First-principles data

single W adatom at a type-A step edge (square microfacet) of Al(111) by r2SCAN+rVV10 (remark: the adatom is metastable, as it's lower once it enters or rearranges the surface) -> distance to the closest Al atom at the foot of the step 2.47 Å, magnitude of the Hirshfeld spin moment at the step's foot 0.00 μ_B